Simulation summary

C₁₄H₁₃Ag₂NO₅P₂ (P1̄); r2SCAN+rVV10; Bader volume averaged over Ag sites: 19.0 Å3; Bader volume averaged over C sites: 11.7 Å3; Bader volume averaged over P sites: 3.5 Å3; Bader volume averaged over O sites: 15.7 Å3; Bader volume averaged over N sites: 19.5 Å3; Bader volume averaged over H sites: 6.2 Å3
PdIrNi₂ (R3̄m); DFT (r2SCAN); ρλ along the worst axis: 13.0 ×10⁻¹⁶ Ω m²
Bi₂RbCs₂Cl₉ (P321); r2SCAN+rVV10; electron effective mass in the ab plane: 0.60 m_e; effective mass of electrons along the crystallographic c axis: 1.3 m_e
CuHoSb₂ (P4/nmm); DFT (r2SCAN); bare conduction-electron plasma energy Ep: 5.07 eV; lowest of the three principal unscreened plasma energies: 2.33 eV; lowest volume plasmon energy Ep: 15.43 eV; solar absorptance of an opaque sample: 45 %; light transmittance τv of a 10 nm layer: 26 %; width of the hyperbolic region: 0.00 eV